Simulation summary

- rhombohedral Hf2BiP (No. 160): DFT-r2SCAN electron occupation of the 5d subshell per hafnium atom 3.2, hafnium 5d band centre (filled states only, Fermi level at zero) -3.07 eV, electron occupation of the 6s subshell per bismuth atom 1.6, bismuth 6s band centre (filled states only, Fermi level at zero) -11.50 eV, electron occupation of the 6p subshell per bismuth atom 3.6, bismuth 6p band centre (filled states only, Fermi level at zero) -3.10 eV
- tetragonal La2TaRh3Ge4 (No. 115): DFT-r2SCAN electron occupation of the 4d subshell per rhodium atom 8.3, rhodium 4d band centre (filled states only, Fermi level at zero) -2.63 eV, electron occupation of the 4s subshell per germanium atom 1.3, germanium 4s band centre (filled states only, Fermi level at zero) -8.99 eV, electron occupation of the 4p subshell per germanium atom 2.8, germanium 4p band centre (filled states only, Fermi level at zero) -3.21 eV
- monoclinic Fe3Si4 (No. 12): DFT-r2SCAN electron occupation of the 3d subshell per iron atom 6.9, iron 3d band centre (filled states only, Fermi level at zero) -2.59 eV, electron occupation of the 3p subshell per silicon atom 2.8, silicon 3p band centre (filled states only, Fermi level at zero) -3.99 eV
- rhombohedral In2Ga3 (No. 166): DFT-r2SCAN electron occupation of the 5s subshell per indium atom 1.3, indium 5s band centre (filled states only, Fermi level at zero) -4.32 eV, electron occupation of the 5p subshell per indium atom 1.6, indium 5p band centre (filled states only, Fermi level at zero) -3.84 eV, electron occupation of the 4s subshell per gallium atom 1.2, gallium 4s band centre (filled states only, Fermi level at zero) -5.42 eV
- tetragonal CaFeNiAs2 (No. 119): DFT-r2SCAN electron occupation of the 4p subshell per arsenic atom 4.1, arsenic 4p band centre (filled states only, Fermi level at zero) -4.07 eV
- cubic ScRhPtSn (No. 216): DFT-r2SCAN electron occupation of the 5s subshell per tin atom 1.3, tin 5s band centre (filled states only, Fermi level at zero) -8.77 eV, electron occupation of the 5p subshell per tin atom 2.9, tin 5p band centre (filled states only, Fermi level at zero) -4.26 eV
- monoclinic BaPt3P2 (No. 12): DFT-r2SCAN electron occupation of the 5p subshell per barium atom 6.0, Ba 5p-band center vs. VBM (occupied states) -13.30 eV, electron occupation of the 5d subshell per platinum atom 9.1, Pt 5d-band center vs. VBM (occupied states) -3.23 eV, electron occupation of the 3p subshell per phosphorus atom 3.7, P 3p-band center vs. VBM (occupied states) -4.56 eV
- trigonal FrAl(SO4)2 (No. 147): DFT-r2SCAN electron occupation of the 3p subshell per aluminum atom 0.8, Al 3p-band center vs. VBM (occupied states) -6.91 eV, electron occupation of the 3p subshell per sulfur atom 1.2, S 3p-band center vs. VBM (occupied states) -6.27 eV, electron occupation of the 2p subshell per oxygen atom 4.9, O 2p-band center vs. VBM (occupied states) -2.89 eV